DFT results

Formula & Symmetry & Theory & Result \\
\hline
CaNd6N7 & R-3 & r²SCAN & formation energy per atom -1.45 eV/atom \\
BaRuGa3 & #221 & r²SCAN & shear modulus μ 47 GPa; tensile modulus 119 GPa \\